Computed values

bare W(110), reaction HfCp(NMe2)3 → Hf(C5H5)(NMe2)2* + NMe2* (HfCp(NMe2)3 = (cyclopentadienyl)tris(dimethylamido)hafnium) at a full inhibitor layer of ethanethiol (bound by EtSH → C2H5S* + ½ H2; 6.1 per nm²), less one molecule per cell,, 1.48 nm² cell by optB88-vdW//r²SCAN+rVV10 (remark: not checked against measurements; from a constrained structure, not a true saddle; the inhibitors move aside, over an unknown barrier) -> transition-state energy relative to the separated reactants 2.83 eV, activation energy from the adsorbed state 3.41 eV, E_TS(inhibited) − E_TS(uninhibited), each at its best site 5.06 eV
amorphous Al2O3 with 7.2 OH per nm², reaction B2H6 → B2H6* (in which its B-H bond parts), 1.11 nm² cell by ωB97M-V//r²SCAN+rVV10 (remark: r2SCAN+rVV10 missed its lab check on barriers; one patch of a glass that a learned potential made; the slab has a lower form) -> transition-state energy relative to the separated reactants -0.02 eV
amorphous SiO2 surface with an OH density of 4.1 nm⁻², reaction O-H* + HfCp(NMe2)3 → O-Hf(C5H5)(NMe2)2* + HNMe2 (HfCp(NMe2)3 = (cyclopentadienyl)tris(dimethylamido)hafnium) at a full inhibitor layer of HCOOH (bound by HCOOH + OH* → CHO2* + H2O; 4.1 per nm²), less one molecule per cell,, surface cell area 1.45 nm² by r²SCAN+rVV10 (remark: not checked against measurements; from a constrained structure, not a true saddle; one patch of a glass that a learned potential made; other bonds change too; the slab has a lower form) -> transition-state energy relative to the separated reactants -1.71 eV, E_TS(inhibited) − E_TS(uninhibited), each at its best site -0.12 eV
a-Si3N4 with 4.3 NH2/nm² and 4.3 NH/nm², reaction N-H* + MoF6 → N-MoF5* + HF at a full inhibitor layer of acetic acid (bound by AcOH + NH2* → C2H3O2* + NH3; 4.3 per nm²), surface cell area 1.16 nm² by HSE06-D3(BJ)//r²SCAN+rVV10 (remark: not checked against measurements; its edge-sharing tetrahedra may be unusually reactive; one patch of a glass that a learned potential made; the slab has a lower form) -> transition-state energy relative to the separated reactants 0.68 eV, E_TS(inhibited) − E_TS(uninhibited), each at its best site 1.23 eV, reaction energy from the separated reactants to the adsorbed products -0.79 eV, reaction energy from the separated reactants to the separated products -0.40 eV
bare Ru(0001), reaction Hf(NEtMe)4 → C12H31HfN4* + H* (by C-H scission; Hf(NEtMe)4 = tetrakis(ethylmethylamido)hafnium) at a full inhibitor layer of bis(dimethylamino)dimethylsilane (bound by SiMe2(NMe2)2 → SiC6H17N2* + ½ H2; 1.9 per nm²), 1.57 nm² cell by rev-vdW-DF2//r²SCAN+rVV10 (remark: not checked against measurements; the inhibitors move aside, over an unknown barrier) -> transition-state energy relative to the separated reactants 0.69 eV, activation energy from the adsorbed state 1.37 eV, E_TS(inhibited) − E_TS(uninhibited), each at its best site 3.39 eV, reaction energy from the separated reactants to the adsorbed products -0.04 eV
clean (111) surface of copper, reaction [C2H3O2]* + Ta(NMe2)5 → NMe2* + [C2H3O2]Ta(NMe2)4* (Ta(NMe2)5 = pentakis(dimethylamido)tantalum) at a full inhibitor layer of acetic acid (bound by AcOH → C2H3O2* + ½ H2; 6.7 per nm²), less one molecule per cell,, surface cell area 1.48 nm² by optB88-vdW//r²SCAN+rVV10 (remark: not checked against measurements; a surface atom is drawn up, over an unknown barrier; from a constrained structure, not a true saddle; the constraint may raise the top) -> transition-state energy relative to the separated reactants 0.51 eV, activation energy from the adsorbed state 1.56 eV
amorphous HfO2 with 6.7 OH per nm², reaction [C5H7O2]* + HfCp2Me2 → Me* + [C5H7O2]Hf(C5H5)2Me* (HfCp2Me2 = bis(cyclopentadienyl)dimethylhafnium) at a full inhibitor layer of acetylacetone (enol) (bound by Hacac + OH* → C5H7O2* + H2O; 3.3 per nm²), 1.19 nm² cell by ωB97M-V//r²SCAN+rVV10 (remark: not checked against measurements; a higher saddle may lie on the way; an unconfirmed saddle; one patch of a glass that a learned potential made) -> transition-state energy relative to the separated reactants 1.01 eV, activation energy from the adsorbed state 1.77 eV
bare TiN(100), reaction [C2H3O2]* + RuCp2 → C5H5* + [C2H3O2]Ru(C5H5)* (RuCp2 = bis(cyclopentadienyl)ruthenium) at a full inhibitor layer of acetic acid (bound by AcOH → C2H3O2* + ½ H2; 5.6 per nm²), 1.78 nm² cell by rev-vdW-DF2//r²SCAN+rVV10 (remark: not checked against measurements; from a constrained structure, not a true saddle) -> transition-state energy relative to the separated reactants 3.75 eV, activation energy from the adsorbed state 4.16 eV